Task: estimate the r2SCAN+rVV10 result for antiperovskite Fe3RhN (space group Pm-3m).
Answer: volume 11.2 Å³/atom

Task: estimate the r2SCANh result for Sr2CrOsO6 (space group P4/mcc).
Answer: calculated direct band gap 2.03 eV and crystal density 7.20 g/cc

Q: What does r2SCAN+U give for Ca3WO6 (space group R-3)?
A: The crystal density is 4.79 g/cc.

Q: What does DFT (r2SCAN) give for ThVO4 (space group P4/nmm) (bands: r2scan)?
A: The W (frontier d band) is 1.09 eV, the largest hopping integral in the frontier d bands is 0.127 eV, the dimension of the network formed by the dominant hoppings tij is 2 and the on-site energy spread within the frontier d manifold is 0.00 eV.

Task: estimate the DFT (r2SCAN) result for Fe2Ni3Pt3 (space group R-3m).
Answer: maximum on-site magnetic moment 3.40 μB, magnetisation μ0M 1.13 T, absolute spin polarisation at the Fermi level 49 % and energetic preference for ferromagnetism over the lowest-lying alternative ordering 32 meV per magnetic atom

Task: estimate the DFT (r2SCAN) result for Li3W3N5 (space group R3m).
Answer: crystal density 10.45 g/cc, atomization energy per atom 5.52 eV/atom and DOS at EF 0.08 per eV per atom

Q: What does DFT (PBE) give for CaReMnB6 (space group Imm2) (no spin)?
A: The bulk modulus B is 226 GPa.

Q: What does DFT (PBE) give for Ga2Te2Se (space group Cc)?
A: The volume is 30.5 Å³/atom.

Task: estimate the DFT (PBE) result for ErOsSi (space group Pnma).
Answer: bulk modulus B 153 GPa

Q: What does DFT (r2SCAN) give for Mn6Sn2B (space group P-3m1)?
A: The calculated band gap is 0.00 eV.

Task: estimate the PBEsol+DMFT at 600 K with a fixed double counting, paramagnetic result for ReCo2Pd2 (space group I4/mmm) (double counting: fixed, kelvin: 600).
Answer: paramagnetic DMFT band gap 0.0 eV, DMFT quasiparticle mass enhancement m*/mb 1.8, electronic specific heat coefficient γ per formula unit from dynamical mean-field theory 24.8 mJ/(mol K²), largest persistent on-site moment along one axis in the paramagnetic DMFT solution 0.7 μB and maximum DMFT instantaneous local moment √⟨m_z²⟩ 1.61 μB

Task: estimate the r2SCAN+rVV10 result for rocksalt LuN.
Answer: total magnetic moment per atom 0.00 μB/atom

Task: estimate the DFT (PBE) result for AgHgF8 (space group Imm2).
Answer: maximum on-site magnetic moment 0.22 μB, magnetisation μ0M 0.06 T, absolute spin polarisation at the Fermi level 99 % and energetic preference for ferromagnetism over the lowest-lying alternative ordering 3 meV per magnetic atom

Task: estimate the DFT (r2SCAN) result for Zr6PbBi (space group F4_132).
Answer: formation energy -0.25 eV/atom

Q: What does DFT (r2SCAN) give for LiMn3Fe3P4 (space group P-6m2)?
A: The calculated band gap is 0.00 eV.

Q: What does DFT (r2SCAN) give for Li3Ni4SnO8 (space group C2/m)?
A: The formation energy is -1.58 eV/atom.